amorphous InGaZnO$_{4}$, O atom (bonded to 1 In and 2 Ga; 3.45 Å from the defect) at an O vacancy (charge +2; the missing O was bonded to 2 In and 1 Ga; nearest metals In at 2.3 Å, In at 2.5 Å, Ga at 3.0 Å, In at 3.2 Å and Ga at 3.4 Å) | r2SCAN meta-GGA (remark: such values missed their lab check; a learned potential made the glass) | NQCC C_Q for ¹⁷O 4.12 MHz | quadrupolar asymmetry parameter η$_{Q}$ 0.28